At the r2SCAN ΔSCF on r2SCAN+rVV10 geometries level, a C atom (in a molecule with no bond to the surface; bonded to 3 H and Si; one of 2 alike) of intact adsorbed SiMe2(NMe2)2 on α-cristobalite SiO2(101) with 4.9 single silanols per nm² (coverage 0.61 per nm²) (remark: its lab check passed, but had no case like this) shows a binding energy Eb of the carbon 1s level with respect to the vacuum level of the surface without adsorbates (calibrated to one measured line) of 290.03 eV.